Relaxed structures from a DFT study of Ge on P's site at the In core of the 30° Shockley partial in InP (F-43m)

They can include metastable forms and reference structures, such as a clean host or a free molecule. Learned potentials proposed many of the starting structures, and made any amorphous part.

The defect in the dipole's cell (GeIn288P287, charge +3), relaxed in r2SCAN:
576
Lattice="22.3452 -20.4671 0.9988 21.172 20.4671 -0.9253 0 0 16.707" pbc="T T T"
P 13.013 9.763 -0.387
In 15.433 10.623 -0.276
In 29.91 10.643 -0.342
P 15.463 13.193 -0.269
P 17.896 6.386 -0.218
P 25.142 6.376 -0.175
In 20.31 7.228 -0.18
In 27.533 7.246 -0.232
P 20.284 9.783 -0.208
P 27.512 9.79 -0.25
In 22.694 10.63 -0.2
P 22.699 13.186 -0.174
In 17.889 14.033 -0.187
In 25.103 14.039 -0.205
P 22.809 2.965 -0.083
In 17.969 3.835 -0.141
In 25.2 3.826 -0.1
P 17.973 16.599 -0.101
P 25.131 16.592 -0.129
In 20.397 17.466 -0.077
In 15.865 0.439 0.045
P 13.526 -0.481 0.143
P 27.797 -0.453 0.093
P 20.554 -0.43 0.06
In 22.957 0.415 0.059
In 30.137 0.496 0.073
P 18.301 -3.828 0.209
P 25.559 -3.845 0.234
In 20.707 -2.982 0.182
In 13.552 -3.033 0.291
In 27.972 -3.017 0.286
P 30.527 -7.245 0.406
P 32.963 -3.777 0.441
In 11.178 -6.561 0.476
In 32.952 -6.377 0.5
P 11.229 -4.049 0.488
P 8.742 -7.287 0.615
In 6.349 -3.008 0.729
In 35.415 -3.039 0.786
P 6.388 -0.447 0.862
In 4.056 0.467 0.975
P 35.688 -0.445 1.1
P 42.923 -0.437 1.069
In 40.534 0.434 1.118
P 4.408 2.999 1.23
In 6.863 3.827 1.298
P 6.922 6.382 1.42
In 35.989 3.954 1.46
P 35.983 6.478 1.533
P 9.973 -0.638 1.627
In 9.363 7.19 1.623
In 33.544 0.675 1.658
P 11.895 2.915 1.72
P 33.57 3.161 1.715
In 31.138 7.305 1.728
P 31.137 9.839 1.737
In 11.799 10.64 1.677
P 14.249 6.37 1.776
P 16.655 9.783 1.822
In 26.305 10.638 1.846
In 14.306 3.814 1.855
In 28.774 3.879 1.93
P 21.525 6.377 1.917
P 28.756 6.419 1.857
In 16.669 7.223 1.859
In 23.928 7.229 1.911
P 23.903 9.782 1.887
In 19.074 10.627 1.879
P 19.094 13.187 1.902
P 26.305 13.189 1.87
In 21.509 14.041 1.923
P 19.187 2.974 1.97
P 26.414 2.97 1.998
In 21.592 3.824 1.994
P 21.572 16.6 2.005
In 23.984 17.468 1.985
In 12.245 0.406 2.145
In 21.951 -16.613 2.223
P 16.959 -0.428 2.194
P 24.185 -0.443 2.158
P 31.392 -0.44 2.191
In 19.358 0.427 2.153
In 26.57 0.421 2.156
P 19.531 -17.479 2.26
P 22.01 -14.058 2.319
In 24.432 -13.209 2.332
In 22 -6.39 2.346
P 21.924 -3.836 2.28
In 17.106 -2.978 2.302
In 24.331 -2.998 2.302
In 17.229 -13.163 2.375
P 17.209 -10.62 2.414
P 24.449 -10.65 2.37
In 19.623 -9.78 2.368
In 26.873 -9.812 2.421
P 19.588 -7.23 2.357
P 26.863 -7.247 2.398
In 14.757 -6.395 2.441
P 14.712 -3.843 2.406
P 29.244 -3.839 2.396
In 29.287 -6.415 2.476
In 9.964 -3.101 2.47
In 31.674 -3.022 2.471
P 31.727 -10.7 2.571
In 12.377 -9.799 2.558
P 12.36 -7.258 2.602
P 34.164 -7.246 2.62
In 7.534 -6.435 2.71
In 36.596 -6.429 2.812
P 7.562 -3.887 2.767
In 7.819 0.427 2.795
P 36.652 -3.848 2.885
In 39.1 -3.023 2.98
P 2.962 -0.439 3.08
In 0.577 0.437 3.124
P 39.295 -0.453 3.183
In 36.949 0.483 3.215
P 8.136 2.924 3.372
P 37.112 3.019 3.525
In 34.784 7.294 3.645
In 10.595 3.715 3.747
P 10.586 6.299 3.734
In 32.316 3.97 3.817
P 32.366 6.488 3.802
In 13.004 7.195 3.844
P 13.009 9.77 3.785
In 29.922 10.669 3.835
In 27.536 7.263 3.946
P 27.522 9.808 3.928
In 15.432 10.62 3.9
P 15.459 13.191 3.91
P 15.533 2.962 3.979
P 29.993 3.008 4.017
In 17.954 3.816 4.042
P 17.89 6.372 3.96
P 25.147 6.386 4.002
In 20.305 7.222 3.999
P 20.288 9.78 3.97
In 22.698 10.634 3.978
P 22.716 13.193 4.003
In 17.885 14.029 3.99
In 25.124 14.055 3.972
P 25.194 16.614 4.046
P 22.814 2.971 4.093
In 25.202 3.835 4.078
P 17.947 16.595 4.068
In 20.373 17.457 4.097
P 20.593 -0.436 4.233
In 15.669 0.42 4.245
In 22.981 0.422 4.235
In 30.132 0.474 4.244
P 23.131 -17.476 4.309
In 25.558 -16.614 4.324
P 27.786 -0.458 4.265
In 18.362 -16.595 4.359
P 25.629 -14.059 4.425
In 20.817 -13.193 4.414
P 23.213 -7.239 4.441
In 18.383 -6.389 4.448
P 18.318 -3.838 4.385
P 25.569 -3.845 4.402
In 20.716 -2.988 4.361
P 13.228 -0.437 4.37
P 18.399 -14.044 4.452
In 28.057 -13.219 4.5
P 28.089 -10.656 4.522
P 20.82 -10.639 4.454
In 16.009 -9.785 4.514
In 23.238 -9.796 4.455
P 15.978 -7.241 4.512
In 25.633 -6.408 4.475
In 13.479 -2.984 4.473
In 27.986 -3.018 4.458
P 13.604 -10.643 4.61
In 30.518 -9.824 4.641
P 30.525 -7.245 4.588
P 32.972 -3.782 4.597
In 32.949 -6.384 4.687
In 11.114 -6.348 4.663
P 11.06 -3.763 4.682
P 8.736 -7.252 4.792
In 6.438 -3.001 4.897
In 35.421 -3.034 4.974
P 6.728 -0.442 4.988
In 4.283 0.426 5.12
P 35.691 -0.446 5.278
P 42.864 -0.447 5.25
In 40.489 0.437 5.297
P 4.444 2.978 5.397
In 6.886 3.81 5.456
In 35.99 3.947 5.641
P 6.933 6.371 5.583
P 35.983 6.473 5.721
In 33.541 0.673 5.825
In 9.366 7.19 5.792
P 11.845 2.88 5.927
P 33.57 3.158 5.891
In 31.136 7.305 5.902
P 31.135 9.839 5.909
In 11.798 10.642 5.854
In 14.278 3.783 6.04
P 14.236 6.345 5.951
P 28.755 6.416 6.028
In 16.658 7.21 6.035
P 16.651 9.773 5.996
In 26.302 10.634 6.024
P 19.192 2.974 6.145
In 28.773 3.875 6.097
P 21.526 6.377 6.095
In 23.929 7.228 6.089
P 23.901 9.78 6.065
In 19.07 10.622 6.054
P 19.095 13.184 6.075
P 26.299 13.182 6.054
In 21.511 14.04 6.094
In 23.989 17.477 6.14
P 26.412 2.968 6.173
In 21.596 3.825 6.17
P 21.579 16.601 6.165
P 16.977 -0.437 6.293
P 24.18 -0.444 6.342
In 19.369 0.426 6.292
In 26.565 0.419 6.337
P 19.52 -17.479 6.436
In 21.941 -16.609 6.402
P 31.389 -0.44 6.36
P 22.004 -14.055 6.496
In 24.424 -13.2 6.511
P 24.447 -10.644 6.547
In 19.622 -9.782 6.548
P 19.586 -7.231 6.541
In 21.999 -6.392 6.526
P 14.712 -3.853 6.533
P 21.926 -3.837 6.461
In 17.104 -2.986 6.461
In 24.333 -2.999 6.474
In 17.228 -13.165 6.554
P 17.208 -10.622 6.599
In 26.871 -9.81 6.604
P 26.862 -7.246 6.576
In 14.762 -6.402 6.598
P 29.243 -3.84 6.569
In 31.673 -3.022 6.634
In 12.109 0.399 6.565
P 31.729 -10.7 6.747
In 12.376 -9.805 6.689
P 12.362 -7.266 6.689
In 29.287 -6.415 6.662
P 34.162 -7.244 6.801
In 7.528 -6.449 6.903
In 9.93 -3.1 6.912
In 36.594 -6.428 6.993
P 7.532 -3.905 6.99
P 36.648 -3.848 7.07
In 39.097 -3.025 7.162
P 2.984 -0.427 7.172
In 0.59 0.436 7.248
In 7.68 0.442 7.22
P 39.288 -0.456 7.375
In 36.941 0.474 7.409
P 8.091 2.958 7.573
P 9.933 -0.63 7.737
P 37.112 3.011 7.703
In 34.776 7.327 7.821
In 10.563 3.732 7.943
P 10.577 6.309 7.912
In 32.321 3.975 7.996
P 32.366 6.495 7.978
In 13.001 7.19 8.016
P 13.014 9.759 7.951
In 29.909 10.642 8.014
P 17.896 6.386 8.137
In 27.533 7.245 8.124
P 20.283 9.783 8.148
P 27.512 9.79 8.106
In 15.432 10.622 8.074
P 15.464 13.192 8.086
P 15.56 2.969 8.153
P 29.992 3.023 8.186
In 17.969 3.835 8.214
P 25.142 6.376 8.18
In 20.31 7.228 8.176
In 22.694 10.63 8.155
P 22.699 13.185 8.181
In 17.89 14.032 8.163
In 25.104 14.039 8.15
P 17.978 16.598 8.233
P 25.131 16.592 8.224
P 22.809 2.965 8.272
In 25.2 3.825 8.257
In 20.401 17.466 8.266
P 27.789 -0.458 8.434
P 20.553 -0.431 8.415
In 15.865 0.439 8.4
In 22.956 0.414 8.416
In 30.127 0.492 8.413
P 23.137 -17.478 8.476
In 18.36 -16.599 8.539
In 25.567 -16.618 8.484
In 20.706 -2.983 8.538
P 13.526 -0.482 8.497
P 25.632 -14.062 8.591
P 18.399 -14.049 8.629
In 20.816 -13.196 8.593
P 20.821 -10.643 8.631
In 23.238 -9.799 8.635
P 23.215 -7.242 8.618
In 18.371 -6.381 8.626
P 18.3 -3.828 8.564
P 25.562 -3.847 8.572
In 13.551 -3.033 8.646
In 27.976 -3.021 8.633
In 28.063 -13.232 8.668
P 28.09 -10.666 8.698
In 15.996 -9.774 8.692
P 15.96 -7.226 8.693
In 25.633 -6.408 8.655
P 13.579 -10.602 8.787
In 30.519 -9.827 8.821
P 30.525 -7.248 8.768
In 11.178 -6.561 8.831
P 11.229 -4.05 8.843
P 32.956 -3.777 8.75
In 32.949 -6.378 8.874
P 8.742 -7.287 8.97
In 6.35 -3.008 9.083
In 35.407 -3.042 9.165
P 6.388 -0.447 9.215
In 4.055 0.465 9.327
P 42.917 -0.437 9.418
P 35.678 -0.448 9.467
In 40.526 0.432 9.471
P 4.407 2.997 9.584
In 6.862 3.823 9.651
In 35.988 3.952 9.809
P 6.92 6.377 9.774
P 35.983 6.476 9.884
P 9.973 -0.639 9.981
In 33.526 0.673 10.001
In 9.361 7.185 9.976
In 11.802 10.626 10.021
P 11.895 2.914 10.074
P 33.571 3.16 10.069
P 14.247 6.371 10.127
In 31.14 7.302 10.084
P 31.137 9.836 10.091
In 14.305 3.816 10.207
P 28.759 6.411 10.208
In 16.666 7.225 10.212
P 16.652 9.785 10.175
P 23.903 9.782 10.242
In 19.07 10.629 10.233
In 26.304 10.637 10.201
P 26.305 13.188 10.225
P 19.187 2.974 10.325
In 21.594 3.824 10.35
In 28.781 3.868 10.281
P 21.525 6.377 10.273
In 23.929 7.229 10.267
P 19.091 13.19 10.256
In 21.506 14.042 10.276
In 23.981 17.468 10.337
P 26.418 2.964 10.351
P 21.569 16.601 10.354
P 16.959 -0.427 10.549
P 24.191 -0.446 10.511
P 31.364 -0.427 10.51
In 12.245 0.406 10.498
In 19.359 0.427 10.509
In 26.579 0.415 10.513
P 19.528 -17.481 10.611
In 21.948 -16.615 10.575
P 21.931 -3.836 10.63
P 22.007 -14.06 10.672
In 17.228 -13.164 10.728
In 24.429 -13.211 10.686
P 24.446 -10.653 10.723
In 19.622 -9.781 10.721
P 19.588 -7.231 10.71
In 22 -6.391 10.699
P 29.232 -3.838 10.726
In 17.107 -2.978 10.657
In 24.341 -3.001 10.651
P 17.209 -10.621 10.766
In 26.869 -9.814 10.777
P 26.861 -7.25 10.752
In 14.757 -6.395 10.795
In 29.287 -6.412 10.843
P 14.713 -3.844 10.76
In 9.963 -3.101 10.825
In 31.668 -3.008 10.815
P 31.727 -10.708 10.927
In 12.377 -9.8 10.912
P 12.36 -7.259 10.956
P 34.167 -7.276 10.969
In 7.533 -6.436 11.065
P 7.56 -3.887 11.122
In 7.819 0.426 11.149
In 36.585 -6.422 11.165
P 36.685 -3.846 11.236
In 39.114 -3.025 11.319
P 2.96 -0.44 11.432
P 39.294 -0.453 11.536
In 0.575 0.434 11.474
In 36.949 0.491 11.579
P 8.135 2.922 11.725
P 37.115 3.028 11.875
In 34.785 7.292 11.998
In 10.595 3.714 12.101
P 10.585 6.296 12.088
P 13.007 9.766 12.139
In 32.321 3.963 12.177
P 32.368 6.483 12.156
In 13.003 7.194 12.198
In 29.922 10.668 12.188
P 15.531 2.965 12.333
P 17.888 6.374 12.314
In 27.54 7.256 12.299
P 20.284 9.782 12.324
P 27.524 9.803 12.281
In 15.426 10.625 12.253
In 22.695 10.636 12.331
P 15.455 13.194 12.263
In 17.878 14.034 12.343
In 25.121 14.056 12.326
P 22.819 2.968 12.447
P 29.995 3.006 12.372
In 17.953 3.817 12.395
In 25.208 3.831 12.431
P 25.15 6.382 12.355
In 20.303 7.225 12.353
P 22.713 13.195 12.357
P 17.95 16.599 12.42
P 25.189 16.615 12.4
In 20.374 17.456 12.45
P 27.798 -0.462 12.619
P 20.597 -0.437 12.586
In 15.668 0.423 12.598
In 22.988 0.419 12.589
In 30.148 0.471 12.603
P 23.128 -17.479 12.661
In 18.364 -16.592 12.712
In 25.554 -16.619 12.677
P 18.323 -3.838 12.738
In 20.723 -2.989 12.714
P 13.227 -0.436 12.723
P 25.623 -14.066 12.778
P 18.4 -14.042 12.805
In 20.818 -13.192 12.767
P 20.819 -10.638 12.808
In 23.237 -9.796 12.809
P 23.213 -7.239 12.794
In 18.384 -6.389 12.802
In 25.633 -6.408 12.829
P 25.573 -3.845 12.755
In 13.479 -2.984 12.826
In 27.998 -3.026 12.808
In 28.05 -13.229 12.853
P 28.079 -10.671 12.875
In 16.009 -9.785 12.867
P 30.523 -7.272 12.939
P 15.979 -7.241 12.866
Ge 32.982 -3.768 12.93
P 13.605 -10.645 12.963
In 30.505 -9.834 12.994
In 32.948 -6.37 13.033
In 11.115 -6.349 13.017
P 11.06 -3.763 13.036
P 8.735 -7.254 13.146
In 6.435 -3.001 13.252
In 35.429 -3.022 13.332
P 6.726 -0.442 13.342
In 4.281 0.424 13.474
P 42.867 -0.447 13.603
In 40.493 0.437 13.647
P 35.727 -0.425 13.653
P 4.442 2.977 13.75
In 6.885 3.808 13.81
P 6.931 6.368 13.937
In 35.99 3.947 13.995
P 35.985 6.474 14.075
In 9.365 7.188 14.146
In 33.557 0.654 14.206
P 33.574 3.149 14.248
In 11.801 10.635 14.216
P 11.845 2.881 14.281
P 14.233 6.349 14.309
In 31.139 7.303 14.254
P 16.648 9.776 14.35
P 31.136 9.837 14.262
In 14.277 3.786 14.395
P 21.526 6.377 14.446
P 28.758 6.411 14.384
In 16.656 7.213 14.388
In 23.929 7.228 14.44
P 23.901 9.78 14.417
In 19.067 10.626 14.408
In 26.302 10.633 14.375
P 19.091 13.188 14.428
P 26.298 13.182 14.406
In 21.507 14.042 14.449
P 19.193 2.974 14.497
P 26.417 2.965 14.528
In 21.597 3.824 14.521
In 28.78 3.868 14.456
P 21.573 16.603 14.524
In 23.984 17.477 14.496
P 16.977 -0.436 14.646
In 19.37 0.426 14.644
P 24.189 -0.445 14.698
P 31.384 -0.423 14.738
In 26.578 0.415 14.69
P 19.52 -17.478 14.789
In 21.94 -16.609 14.755
P 22.004 -14.056 14.85
P 21.932 -3.836 14.815
In 17.106 -2.986 14.812
In 24.343 -3 14.828
In 17.229 -13.163 14.908
In 24.423 -13.201 14.864
P 24.445 -10.645 14.9
In 19.623 -9.78 14.902
P 19.587 -7.229 14.895
P 26.862 -7.247 14.929
In 22.001 -6.391 14.88
P 14.713 -3.853 14.885
P 29.221 -3.835 14.944
In 12.108 0.4 14.919
P 17.209 -10.62 14.953
In 12.377 -9.806 15.042
In 26.869 -9.81 14.954
P 12.362 -7.267 15.043
In 14.762 -6.402 14.952
In 29.289 -6.409 14.998
In 31.664 -3.025 14.985
P 31.729 -10.705 15.099
P 34.165 -7.267 15.153
In 7.527 -6.449 15.255
In 36.585 -6.422 15.344
P 7.53 -3.905 15.343
In 9.929 -3.099 15.265
P 36.679 -3.844 15.423
In 39.111 -3.024 15.525
P 2.985 -0.428 15.526
In 0.59 0.437 15.601
In 7.679 0.442 15.574
P 39.304 -0.454 15.732
In 36.965 0.496 15.759
P 8.091 2.959 15.927
P 9.933 -0.629 16.09
P 37.12 3.027 16.062
In 34.778 7.327 16.174
In 10.563 3.734 16.298
In 32.324 3.975 16.344
P 10.577 6.31 16.267
P 32.367 6.496 16.332
In 13.001 7.193 16.378
P 15.56 2.97 16.506
P 29.994 3.028 16.557
P 23.137 -17.477 16.829
In 25.567 -16.617 16.837
In 18.367 -16.592 16.893
P 25.632 -14.061 16.944
In 20.82 -13.192 16.947
P 18.404 -14.043 16.984
In 28.064 -13.231 17.019
P 28.091 -10.665 17.049
P 20.823 -10.64 16.986
In 15.997 -9.773 17.045
In 23.239 -9.796 16.988
P 15.961 -7.225 17.047
P 23.217 -7.24 16.973
In 18.371 -6.381 16.98
In 25.635 -6.406 17.004
P 13.58 -10.601 17.141
In 30.519 -9.824 17.166
